{"compound": "TiCoSi", "space_group": "Pnma", "system": "uniaxial strain ε = +3% along [010]", "method": "DFT (LDA)", "average DOS within approximately ±0.4 eV of the Fermi level [states/eV per atom]": 0.778, "energy difference ΔE with respect to the unstrained lattice [meV per atom]": 7.830, "uniaxial stress (tension positive) [GPa]": 6.299}
{"compound": "Ge2C", "space_group": "P3m1", "system": "under an applied pressure of 4 GPa", "method": "SCAN", "average DOS within approximately ±0.4 eV of the Fermi level [states/eV per atom]": 0.140}